Calculated properties

Bi2Cd2Mg (P-3m1, trigonal) by TASK → average DOS within approximately ±0.2 eV of the Fermi level 0.094 states/eV per atom
SnMo4GeC2 (P-6m2, hexagonal), lattice fixed to that of Mo4AlGeC2 by r2SCAN+SOC → average DOS within approximately ±0.2 eV of the Fermi level 0.538 states/eV per atom
InAgMg (F-43m, cubic) by LAK → calculated Eg 0.0 eV
In2BaTe2Se2 (C2, monoclinic) by DFT (r2SCAN) → ω_max(Γ) of the simulation cell 220.6 1/cm, enthalpy of mixing ΔH_mix from the I422 end members BaIn2Te4 and BaIn2Se4 13.46 meV per atom